Computed values

Q: What does HSE06 hybrid DFT give for polar orthorhombic (Pca21) Hf0.5Zr0.5O2 with Ta on 12.5% of the cation sites and N on 6.25% of the anion sites (stress-free, one quasi-random Hf14Zr14Ta4O60N4 cell, single domain, axis 1 the long one and 3 along the polarization as counted from fluorite) (remark: not checked against measurements)?
A: The stress-form piezoelectric constant (e33) is -1.21 C/m2, the stress-form piezoelectric constant (e31) is -2.29 C/m2, the stress-form piezoelectric constant (e32) is -1.67 C/m2, the stress-form piezoelectric constant (e15) is -0.42 C/m2 and the stress-form piezoelectric constant (e24) is 0.64 C/m2.

Q: What does rev-vdW-DF2 give for the reaction SiF2CH3* → SiFCH3* + F* on Si-terminated tetragonal WSi2(112) (remark: this method missed its lab check; the surface itself rearranges; the barrier may be far too high, as the top wasn't joined to the reactant; no saddle, as the path falls straight to the products)?
A: The activation energy along the proposed path, from the adsorbed reactant is 0.36 eV.

Q: What does r2SCAN meta-GGA give for a free-standing 0.77 nm diameter [111] nanowire of Nb3Al [Pm-3n] (24 atoms per repeat, as Al6Nb18) (remark: magnetic here, unlike the bulk, perhaps spuriously; functionals differ widely on its moments)?
A: The largest local magnetic moment on any atom is 0.36 μ_B, the minimum atomic magnetic moment m_min (negative when opposite to the largest moment) is -0.11 μ_B and the summed site magnetic moments Σm_i per 24-atom cell is 2.51 μ_B.

Q: What does HSE06-D3(BJ)//r²SCAN+rVV10 with a ωB97M-V cluster correction give for the etch step (*Ge)(*Si)GeF2 + HF(g) → (*Si)GeF3 + *GeH (HF breaking the Ge-Ge back bond; once the site has reacted with 1 HF) on Si0.5Ge0.5(100)-(2×1), with one H on each dimer atom (at the Ge that starts bonded to F at 1.75, F at 1.77, Si at 2.39 and Ge at 2.43 Å, whose 2.43 Å bond breaks, 1.22 nm² cell) (remark: not checked against measurements; one random arrangement of the alloy)?
A: The energy change on adsorption of the intact reactant (negative if bound) is -0.41 eV and the reaction energy from separated reactants to product is -0.02 eV.

Q: What does r2SCAN meta-GGA give for vacancy-mediated migration of Ir in Zr (zirconium) [P63/mmc, #194] (substituting for Zr, as a complex with a vacant Zr site) (remark: this method missed its lab check on differences between solutes)?
A: The diffusion activation energy at the equilibrium vacancy concentration is 3.07 eV and the activation energy for diffusion with a frozen-in vacancy concentration is 0.78 eV.

Q: What does GGA-PBEsol give for Ga diffusion along the Σ11 (113)[1-10] symmetric tilt grain boundary in fcc Rh (remark: the same calculation in r2SCAN missed its lab check)?
A: The diffusion activation energy along [1-10], including any defect formation is 2.58 eV, the diffusion activation energy along [33-2], including any defect formation is 3.42 eV, the change in diffusion activation energy from bulk to boundary (direction of lowest activation energy) is -1.13 eV and the minimum Qgb plus segregation energy, relative to lattice diffusion is -1.33 eV.

Task: estimate the LAK on r²SCAN geometries result for a Zn atom (bonded to 4 O; 3.82 Å from the defect) at an O vacancy with one H 2.5 Å away (charge -1; as H on metal; the missing O was bonded to 1 In and 3 Zn; the metals nearest to the vacant site are In at 1.6 Å, Zn at 1.8 Å, Zn at 1.8 Å, Zn at 2.1 Å and In at 3.4 Å) in amorphous In-Zn oxide (In:Zn = 1:2) (remark: such values missed their lab check; a learned potential made the glass; it may ionize in a larger cell; metals trap two of the electrons, and in HSE06 such forms are almost never as stable as charge +1).
Answer: C_Q (e²qQ/h) of ⁶⁷Zn -20.5 MHz

Q: What does a mean-field microkinetic model on RPBE//rev-vdW-DF2 (worse than guessing on published processes) give for thermal atomic layer deposition of Cu on Cu(111) with Cu(P(CH3)3)(C5H5) as precursor and CH3CH2OH as co-reactant (doses: 10 Pa for 2 s then 100 Pa for 10 s, with 5 s purges) (remark: this model missed its lab check; the precursor already loosens a ligand as it lands; the model has no sink for the precursor's carbon, so any that stays limits growth; no growth of Cu; that may be false, as this functional puts deposition too far uphill)?
A: The net growth per cycle of copper at a deposition temperature of 100 °C is 0.00 atoms/nm², the net growth per cycle of copper at a deposition temperature of 200 °C is 0.00 atoms/nm², the net growth per cycle of copper at a deposition temperature of 300 °C is 0.00 atoms/nm² and the net growth per cycle of copper at a deposition temperature of 400 °C is 0.00 atoms/nm².

Q: What does ωB97M-V//ωB97X-D3(BJ) give for the gas-phase reaction Mo(MeCp)(CO)(NO) + SiH3NHSiH3 → MoH(N(SiH3)2)(MeCp)(CO)(NO) (second reactant: a molecular model of an imide bridge; surface modeled: silicon nitride) (remark: not checked against measurements; the path may end in a higher isomer of the product)?
A: The molar reaction enthalpy ΔrH at T = 298 K is -90.8 kJ mol⁻¹, the free enthalpy of reaction ΔrG at 100 °C and 1 bar is -16.1 kJ mol⁻¹, the free enthalpy of reaction ΔrG at 200 °C and 1 bar is 3.8 kJ mol⁻¹, the free enthalpy of reaction ΔrG at 300 °C and 1 bar is 23.4 kJ mol⁻¹ and the free enthalpy of reaction ΔrG at 400 °C and 1 bar is 42.8 kJ mol⁻¹.

Task: estimate the ωB97M-V/SMD//B3LYP-D4 with no outer waters result for aqueous [Ru(C10H13N2O8)(H2O)] (octahedral, doublet, ligand bound by 2 amine N and 3 carboxyl O, protonated at carboxyl O; ligand, in any protonation state: ethylenediaminetetraacetate).
Answer: min. Wiberg BO for Ru–O(carboxyl) 0.39, largest Wiberg bond index between Ru and a carboxyl O of the ligand 0.48, minimum Ru–N(amine) Wiberg bond order 0.37, maximum Wiberg bond index between Ru and ligand amine N 0.46 and Wiberg bond index for Ru–O(aqua) 0.27

Q: What does r2SCAN meta-GGA give for an ordered alloy with Bi on 1 of 8 P sites in InP [F-43m] (neutral In8P7Bi cell of symmetry F-43m, in tension along [111], other stresses relaxed)?
A: The volume change at 1% tensile strain is 0.6 %, the volume change at 2.5% tensile strain is 1.4 %, the volume change at 5% tensile strain is 2.9 %, the volume change at 7.5% tensile strain is 4.4 %, the volume change at 10% tensile strain is 6.2 % and the volume change at 12.5% tensile strain is 8.2 %.

Q: What does r²SCAN+rVV10 give for the band of the antisymmetric C-H stretch of CH3 bonded to N (10 modes per cell) at the reacting site after the step Ti(NMe2)4 → Ti(NMe2)3* + NMe2* on clean Ru(0001) surface (cell covering 1.0 square nanometres) (remark: not checked against measurements; the product may have lower forms)?
A: The integrated IR absorption intensity per cell, polarised along the surface normal is 94 km/mol.

Q: What does r²SCAN on HSE06 geometries give for Ir on the Hf site in baddeleyite-type hafnia (charge +2, spin 3/2, about C1 symmetry, nucleus: O with 1 Ir at 1.86 Å and 2 Hf at 2.17 to 2.23 Å, 1.86 Å from the atom with the most spin) (remark: the ground state is unsure; in a test radical the isotropic part was over 25% off the all-electron value)?
A: The ¹⁷O hyperfine coupling (Axx + Ayy + Azz)/3 is -13.1 MHz and the axial component of the ¹⁷O hyperfine tensor, (A∥ − A_iso)/2 is 8.16 MHz.

Q: What does HISS give for a Si dangling bond (backed by three Si) near the interface of HfSiO4 on Si(001) (0.6 Å into the Si from interface 1, the upper (001) face of Si against HfSiO4, total charge +1, reaction: Si-H + H on an anion → bare Si + H2) (remark: one path at one site in one model; the H2 is bound to the site; the reactants have a lower arrangement; the same calculation in HSE06 missed its lab check)?
A: The Ea,fwd is 0.75 eV and the energy difference between final and initial states, E_f − Ei is 0.53 eV.

Task: estimate the HSE06 on r²SCAN+rVV10 geometries result for perovskite-type KTaO3 in which niobium replaces 4 of the tantalum atoms in 8 formula units (single quasi-random supercell, zero stress) (remark: not checked against measurements).
Answer: energy of formation from the perovskites, 0.5 KTaO3 + 0.5 KNbO3 12.0 meV per formula unit

Task: estimate the r2SCAN meta-GGA result for Sc on the Ga site complexed with Zn on the Ga site in wurtzite gallium(III) nitride (charge -1, atom: N with 2 Ga at 1.90 Å, 1 Zn at 2.02 Å and 1 Sc at 2.03 Å, 2.0 Å from the defect).
Answer: ground-state Bader charge of N -1.65 e and change in N Bader charge relative to the perfect crystal -0.04 e